formula	system	functional	remark	result
isolated Na⁰–Ag⁰ atom pair	energy: CM frame, scattering: classical, potential: repulsive part, state: lowest found	scalar-relativistic r2SCAN	not checked against measurements	momentum-transfer cross section (at 100 eV) 3.52 Å²; momentum-transfer cross section (at 300 eV) 2.06 Å²; momentum-transfer cross section (at 1000 eV) 1.02 Å²; momentum-transfer cross section (at 3000 eV) 0.482 Å²
isolated La⁰–W⁰ atom pair	energy: CM frame, scattering: classical, potential: repulsive part, state: lowest found	scalar-relativistic MP2	not checked against measurements; less sure, as one determinant describes the pair poorly; far from CCSD(T), as second order isn't enough	momentum-transfer cross section (at 300 eV) 3.70 Å²; momentum-transfer cross section (at 1000 eV) 2.17 Å²
isolated Ne⁰–Hg⁰ atom pair	energy: CM frame, scattering: classical, potential: repulsive part, state: lowest found	scalar-relativistic PBE0	not checked against measurements	momentum-transfer cross section (at 100 eV) 3.71 Å²; momentum-transfer cross section (at 300 eV) 2.20 Å²; momentum-transfer cross section (at 1000 eV) 1.13 Å²; momentum-transfer cross section (at 3000 eV) 0.557 Å²
isolated Ar⁰–Au⁰ atom pair	energy: CM frame, scattering: classical, potential: repulsive part, state: lowest found	scalar-relativistic LDA	not checked against measurements	momentum-transfer cross section (at 100 eV) 4.30 Å²; momentum-transfer cross section (at 300 eV) 2.69 Å²; momentum-transfer cross section (at 1000 eV) 1.49 Å²; momentum-transfer cross section (at 3000 eV) 0.769 Å²
isolated Tc⁰–Ru⁰ atom pair	energy: CM frame, scattering: classical, potential: repulsive part, state: lowest found	scalar-relativistic r2SCAN	not checked against measurements	momentum-transfer cross section (at 100 eV) 4.38 Å²; momentum-transfer cross section (at 300 eV) 2.98 Å²; momentum-transfer cross section (at 1000 eV) 1.77 Å²; momentum-transfer cross section (at 3000 eV) 0.955 Å²
isolated C⁰–Lu⁰ atom pair	energy: CM frame, scattering: classical, potential: repulsive part, state: lowest found	scalar-relativistic CCSD(T)	not checked against measurements; less sure, as one determinant describes the pair poorly	momentum-transfer cross section (at 100 eV) 2.53 Å²; momentum-transfer cross section (at 300 eV) 1.54 Å²; momentum-transfer cross section (at 1000 eV) 0.767 Å²
isolated Cu⁰–Ge⁰ atom pair	energy: CM frame, scattering: classical, potential: repulsive part, state: lowest found	scalar-relativistic LDA	not checked against measurements	momentum-transfer cross section (at 100 eV) 3.54 Å²; momentum-transfer cross section (at 300 eV) 2.29 Å²; momentum-transfer cross section (at 1000 eV) 1.24 Å²; momentum-transfer cross section (at 3000 eV) 0.629 Å²
isolated He⁰–Br⁰ atom pair	energy: CM frame, scattering: classical, potential: repulsive part, state: lowest found	scalar-relativistic MP2	not checked against measurements	momentum-transfer cross section (at 100 eV) 1.45 Å²; momentum-transfer cross section (at 300 eV) 0.711 Å²; momentum-transfer cross section (at 1000 eV) 0.263 Å²; momentum-transfer cross section (at 3000 eV) 0.0938 Å²
isolated Ne⁰–Ga⁰ atom pair	energy: CM frame, scattering: classical, potential: repulsive part, state: lowest found	scalar-relativistic r2SCAN	not checked against measurements	momentum-transfer cross section (at 100 eV) 2.69 Å²; momentum-transfer cross section (at 300 eV) 1.59 Å²; momentum-transfer cross section (at 1000 eV) 0.744 Å²; momentum-transfer cross section (at 3000 eV) 0.339 Å²
isolated Kr⁰–Sb⁰ atom pair	energy: CM frame, scattering: classical, potential: repulsive part, state: lowest found	scalar-relativistic LDA	not checked against measurements	momentum-transfer cross section (at 100 eV) 5.30 Å²; momentum-transfer cross section (at 300 eV) 3.25 Å²; momentum-transfer cross section (at 1000 eV) 1.80 Å²; momentum-transfer cross section (at 3000 eV) 0.940 Å²
isolated He⁰–Bi⁰ atom pair	energy: CM frame, scattering: classical, potential: repulsive part, state: lowest found	scalar-relativistic Hartree-Fock	not checked against measurements	momentum-transfer cross section (at 100 eV) 2.05 Å²; momentum-transfer cross section (at 300 eV) 1.04 Å²; momentum-transfer cross section (at 1000 eV) 0.437 Å²; momentum-transfer cross section (at 3000 eV) 0.172 Å²
an isolated pair of neutral Si and Ag atoms	lowest electronic state found, classical scattering by the repulsive part of the potential, by centre-of-mass energy	scalar-relativistic r2SCAN	not checked against measurements	momentum-transfer cross section (at 100 eV) 3.65 Å²; momentum-transfer cross section (at 300 eV) 2.29 Å²; momentum-transfer cross section (at 1000 eV) 1.17 Å²; momentum-transfer cross section (at 3000 eV) 0.560 Å²
an isolated pair of neutral Ca and Cs atoms	lowest electronic state found, classical scattering by the repulsive part of the potential, by centre-of-mass energy	scalar-relativistic MP2	not checked against measurements; less sure, as one determinant describes the pair poorly	momentum-transfer cross section (at 100 eV) 5.31 Å²; momentum-transfer cross section (at 300 eV) 3.06 Å²; momentum-transfer cross section (at 1000 eV) 1.49 Å²; momentum-transfer cross section (at 3000 eV) 0.740 Å²
isolated N⁰–Os⁰ atom pair	energy: CM frame, scattering: classical, potential: repulsive part, state: lowest found	scalar-relativistic r2SCAN	not checked against measurements	momentum-transfer cross section (at 100 eV) 2.61 Å²; momentum-transfer cross section (at 300 eV) 1.66 Å²; momentum-transfer cross section (at 1000 eV) 0.871 Å²; momentum-transfer cross section (at 3000 eV) 0.417 Å²
isolated Ga⁰–Ir⁰ atom pair	energy: CM frame, scattering: classical, potential: repulsive part, state: lowest found	scalar-relativistic ωB97M-V	not checked against measurements	momentum-transfer cross section (at 100 eV) 4.54 Å²; momentum-transfer cross section (at 300 eV) 2.94 Å²; momentum-transfer cross section (at 1000 eV) 1.67 Å²; momentum-transfer cross section (at 3000 eV) 0.944 Å²
isolated neutral Sr–Sr diatomic system	energy: CM frame, scattering: classical, potential: repulsive part, state: lowest found	scalar-relativistic LDA	not checked against measurements	momentum-transfer cross section (at 100 eV) 5.21 Å²; momentum-transfer cross section (at 300 eV) 3.11 Å²; momentum-transfer cross section (at 1000 eV) 1.59 Å²; momentum-transfer cross section (at 3000 eV) 0.829 Å²